Simulation summary

Compound  Case  Functional  Remark  Lower limit of log10 of the uptake rate on Ru(0001) over that on HfO2 (150 °C)  Lower limit of log10 of the uptake rate on Ru(0001) over that on HfO2 (250 °C)  Upper limit of log10 of the uptake rate on Ru(0001) over that on HfO2 (150 °C)  Upper limit of log10 of the uptake rate on Ru(0001) over that on HfO2 (250 °C)
bare Ru(0001) versus amorphous HfO2 with 6.7 OH per nm²  initial uptake of tricarbonyl(trimethylenemethane)ruthenium after the inhibitor butylphosphonic acid (100 Pa; a layer with a one-molecule gap in each cell wherever it stays), precursor at 10 Pa  transition-state theory on r2SCAN+rVV10 (no better than guessing on published processes)  this method missed its lab check on sticking probabilities; first steps on ideal surfaces, not a film's selectivity; one patch of a glass that a learned potential made; the limits are for a further step that takes 1 s or no time; this approach missed its lab check on selectivity; uptake on HfO2 may be too high; uptake on Ru(0001) is rough  -12.0  -9.6  -9.2  -4.9